Within GGA-PBEsol, BaFeSeO6 (#149) (remark: without LO-TO splitting) is found to have a highest-frequency Γ mode without LO–TO splitting of 699 cm⁻¹. TiFe2Al intermetallic (#123) ((100)-plane biaxial strain: -2.25%, cell clamped out of plane) was studied in EAM (force field) (remark: without LO-TO splitting), where its highest-frequency Γ mode without LO–TO splitting equals 290 cm⁻¹. Within PET-OMat-S (machine-learned potential), IrPt4Ag3 intermetallic (#156) (remark: without LO-TO splitting) is found to have a highest-frequency Γ mode without LO–TO splitting of 178 cm⁻¹. Pd6HfGe4 (P-6m2) was studied in PET-OMat-S (machine-learned potential) (remark: without LO-TO splitting), where its highest-frequency Γ mode without LO–TO splitting equals 259 cm⁻¹. Within SevenNet-0 (machine-learned potential), V6AlGa intermetallic (#38) (remark: without LO-TO splitting) is found to have a highest-frequency Γ mode without LO–TO splitting of 256 cm⁻¹. the niobium iron boride NbFe2B4 (#71) was studied in SevenNet-0 (machine-learned potential) (remark: without LO-TO splitting), where its highest-frequency Γ mode without LO–TO splitting equals 654 cm⁻¹. the strontium tantalum hafnium oxide Sr3Ta2HfO9 (#164) was studied in MACE-MPA-0 (machine-learned potential) (remark: without LO-TO splitting), where its highest-frequency Γ mode without LO–TO splitting equals 680 cm⁻¹. Within r²SCAN, AgCu4Sn (F-43m) (remark: without LO-TO splitting) is found to have a highest-frequency Γ mode without LO–TO splitting of 310 cm⁻¹.